{"compound": "ordered Zr0.5Ti4.5Ge3", "space_group": "Amm2", "system": "under 3 GPa pressure", "method": "DFT-r2SCAN", "DOS near E_F (about ±0.4 eV) [states/eV per atom]": 0.643}
{"compound": "Cu-Al compound Cu6Al5", "space_group": "C2/c", "method": "DFT (LDA)", "DOS near E_F (about ±0.4 eV) [states/eV per atom]": 0.338}
{"compound": "HfS5Se5V4", "space_group": "P3m1", "method": "PBE+D3(BJ)", "DOS near E_F (about ±0.4 eV) [states/eV per atom]": 0.600, "maximum local spin moment [μ_B]": 0.982}
{"compound": "Rh-Co-Cu-Al compound Rh2Co3Cu3Al8", "space_group": "Pmm2", "method": "DFT-PBEsol", "DOS near E_F (about ±0.4 eV) [states/eV per atom]": 0.351, "spin polarization near the Fermi level [%]": 3.61, "maximum local spin moment [μ_B]": 0.385}
{"compound": "ordered Nb0.5Ta0.5Si", "space_group": "Pmm2", "system": "under 2.5 GPa pressure", "method": "DFT-PBE", "DOS near E_F (about ±0.4 eV) [states/eV per atom]": 0.479}
{"compound": "ScRh6C2Te2", "space_group": "Pm", "method": "DFT-PBEsol", "DOS near E_F (about ±0.4 eV) [states/eV per atom]": 0.548}
{"compound": "filled skutterudite BaFe4Sb12", "method": "r2SCAN+rVV10", "remark": "doubtful", "DOS near E_F (about ±0.4 eV) [states/eV per atom]": 0.378, "spin polarization near the Fermi level [%]": -82.86}
{"compound": "ZrGeTiSiSe8", "space_group": "I-4m2", "system": "at 10 GPa", "method": "PW91", "remark": "doubtful", "DOS near E_F (about ±0.4 eV) [states/eV per atom]": 0.480}
{"compound": "Mo3ReS5Se3", "space_group": "P3m1", "method": "r2SCAN+D3(BJ)", "DOS near E_F (about ±0.4 eV) [states/eV per atom]": 0.274}
{"compound": "Nb3S4Se4Ta", "space_group": "P3m1", "system": "under biaxial strain of +3.6% in the (0001) plane", "method": "rev-vdW-DF2", "remark": "doubtful: the average over energy may be far from the value at the Fermi level itself, and can even change the other way", "DOS near E_F (about ±0.4 eV) [states/eV per atom]": 0.692}
{"compound": "Ag2Ga2S3Se", "space_group": "P1", "system": "P1 chemical order, 50% hetero-pairs", "method": "LAK", "DOS near E_F (about ±0.4 eV) [states/eV per atom]": 0.135}
{"compound": "Ag6TeSe5", "space_group": "P3m1", "system": "+1.5% uniaxial strain along [0001]", "method": "DFT (LDA)", "DOS near E_F (about ±0.4 eV) [states/eV per atom]": 0.338}
{"compound": "BN3Sc2", "space_group": "C2/m", "method": "DFT (LDA)", "DOS near E_F (about ±0.4 eV) [states/eV per atom]": 0.081}
{"compound": "titanium iron telluride TiFeTe4", "space_group": "P2/m", "method": "r2SCAN+rVV10", "DOS near E_F (about ±0.4 eV) [states/eV per atom]": 0.628, "maximum local spin moment [μ_B]": 2.740}
{"compound": "zirconium niobium chromium nitride ZrNb4CrN6", "space_group": "P3m1", "method": "DFT-PBE", "DOS near E_F (about ±0.4 eV) [states/eV per atom]": 0.412, "spin polarization near the Fermi level [%]": -0.74, "maximum local spin moment [μ_B]": 2.546}
{"compound": "Zn-Bi compound ZnBi", "space_group": "Pbca", "system": "under biaxial strain of +3% in the (001) plane", "method": "DFT-PBEsol", "DOS near E_F (about ±0.4 eV) [states/eV per atom]": 0.174, "E_strained − E_unstrained [meV/atom]": 10.27, "⟨σ_∥⟩ (tension positive) [GPa]": 2.005}